First-principles data

HfW3Mo2N6 (P-3m1, #164), under an applied pressure of 16 GPa by DFT-PBEsol => D(E) averaged from about 0.4 eV below to about 0.4 eV above EF 0.373 states/eV per atom